Computed values

We ran rev-vdW-DF2 on r2SCAN+rVV10 geometries on one Nb adatom on free-standing monolayer h-BN with a four-atom hole (one N and its three neighbours) whose 6 rim atoms are replaced by O (remark: not checked against measurements; the top is a crossing of two electronic states; assumes that the spin changes freely) and found that its permeation barrier across the sheet, referenced to the landing site is 0.19 eV.
We ran r2SCAN+rVV10 on the band of the antisymmetric N-H stretch of NH2 bonded to N and Ru (one mode per cell) at the reacting site after the step N2H4 → NHNH2* + H* (N2H4 dissociates at a bond to H) on clean Ru(0001) surface (in-plane cell area of 1.0 nm²) (remark: not checked against measurements; the product may have lower forms) and found that its I_IR per cell (E ⊥ surface) is 0.0 km/mol.